{"compound": "Pt4Sc3Ti", "space_group": "No. 139", "method": "DFT-r2SCAN", "volume per atom [Å^3/atom]": 17}
{"compound": "PrRb2Se4Sm", "space_group": "No. 10", "method": "r²SCAN+rVV10", "volume per atom [Å^3/atom]": 32}